DFT (r2SCAN) run on CsBiGeO4 (P2_1/m) finished: Cs 5p orbital occupancy per atom = 5.9, DOS-weighted average of E − E_VBM over occupied Cs 5p states = -6.68 eV, Bi 6s orbital occupancy per atom = 1.7, DOS-weighted average of E − E_VBM over occupied Bi 6s states = -8.11 eV, Bi 6p orbital occupancy per atom = 1.4, DOS-weighted average of E − E_VBM over occupied Bi 6p states = -3.22 eV
r2SCAN+U run on K2TlNiF6 (R-3) finished: Ni 3d orbital occupancy per atom = 8.1, DOS-weighted average of E − E_VBM over occupied Ni 3d states = -2.72 eV, F 2p orbital occupancy per atom = 5.7, DOS-weighted average of E − E_VBM over occupied F 2p states = -3.75 eV
DFT (r2SCAN) run on Ti2VGa (Ama2) finished: Ti 3d orbital occupancy per atom = 2.9, centroid of the occupied Ti 3d PDOS (EF = 0) = -1.45 eV, V 3d orbital occupancy per atom = 3.9, centroid of the occupied V 3d PDOS (EF = 0) = -1.50 eV, Ga 4s orbital occupancy per atom = 1.2, centroid of the occupied Ga 4s PDOS (EF = 0) = -7.11 eV
r2SCAN+U+rVV10 run on K3MnBr5 (I4/mcm) finished: K 3p orbital occupancy per atom = 6.0, DOS-weighted average of E − E_VBM over occupied K 3p states = -12.45 eV, Mn 3d orbital occupancy per atom = 5.2, DOS-weighted average of E − E_VBM over occupied Mn 3d states = -3.15 eV, Br 4p orbital occupancy per atom = 5.7, DOS-weighted average of E − E_VBM over occupied Br 4p states = -1.58 eV
r2SCAN+rVV10 run on Sr4Se3S (P2/c) finished: Se 4p orbital occupancy per atom = 5.5, DOS-weighted average of E − E_VBM over occupied Se 4p states = -1.14 eV, S 3p orbital occupancy per atom = 5.5, DOS-weighted average of E − E_VBM over occupied S 3p states = -1.36 eV
DFT (r2SCAN) run on BaNiSbH2 (P6_3/mmc) finished: Ba 5p orbital occupancy per atom = 6.0, centroid of the occupied Ba 5p PDOS (EF = 0) = -13.07 eV, Ni 3d orbital occupancy per atom = 8.9, centroid of the occupied Ni 3d PDOS (EF = 0) = -2.05 eV, Sb 5s orbital occupancy per atom = 1.8, centroid of the occupied Sb 5s PDOS (EF = 0) = -9.09 eV
DFT (r2SCAN) run on Ti3CrB4 (Pmmm) finished: Ti 3d orbital occupancy per atom = 2.8, centroid of the occupied Ti 3d PDOS (EF = 0) = -2.22 eV, Cr 3d orbital occupancy per atom = 5.0, centroid of the occupied Cr 3d PDOS (EF = 0) = -1.58 eV, B 2p orbital occupancy per atom = 2.6, centroid of the occupied B 2p PDOS (EF = 0) = -4.22 eV
r2SCAN+rVV10 run on KLiCuI3 (P2_1/m) finished: K 3p orbital occupancy per atom = 6.0, DOS-weighted average of E − E_VBM over occupied K 3p states = -13.76 eV, Cu 3d orbital occupancy per atom = 9.9, DOS-weighted average of E − E_VBM over occupied Cu 3d states = -1.40 eV, I 5p orbital occupancy per atom = 5.6, DOS-weighted average of E − E_VBM over occupied I 5p states = -2.38 eV